{"formula": "Rh", "sg": "R-3m", "case": "(0001) surface, 4.4 Å film", "xc": "PET-MAD-S 1.6 (machine-learned potential)", "surface energy [J/m²]": 2.43}
{"formula": "monoclinic TlHClBr", "sg": "Cm", "case": "(010) slab, 15.0 Å thick", "xc": "hybrid DFT (HSE06)", "remark": "doubtful: it includes the strain energy of another functional's geometry", "surface energy [J/m²]": 0.05}
{"formula": "Ag2CuIn4", "sg": "C2/m", "case": "(001) surface, 10.5 Å film", "xc": "DFT (r2SCAN)", "surface energy [J/m²]": 0.67}
{"formula": "tetragonal Pt3Co", "sg": "P4/mmm", "case": "(110) slab, 7.7 Å thick", "xc": "DFT (PBEsol)", "surface energy [J/m²]": 2.37}
{"formula": "monoclinic ordered Cd0.4Zn0.6S", "sg": "Cm", "case": "(010) slab, 7.8 Å thick", "xc": "r2SCAN+D3(BJ)", "surface energy [J/m²]": 0.62}
{"formula": "TiTaMnIr", "sg": "F-43m", "case": "(110) surface, 4.3 Å film", "xc": "rMS-RPBEl", "remark": "doubtful: it includes the strain energy of another functional's geometry", "surface energy [J/m²]": 2.34}
{"formula": "rhombohedral ScLa2", "sg": "R32", "case": "(10-10) slab, 3.6 Å thick", "xc": "BEEF-vdW", "remark": "doubtful: it includes the strain energy of another functional's geometry", "surface energy [J/m²]": 0.98}
{"formula": "BaPd4Ge4", "sg": "I4/m", "case": "(001) surface, 9.5 Å film", "xc": "hybrid DFT (HSE06)", "remark": "doubtful: it includes the strain energy of another functional's geometry", "surface energy [J/m²]": 0.70}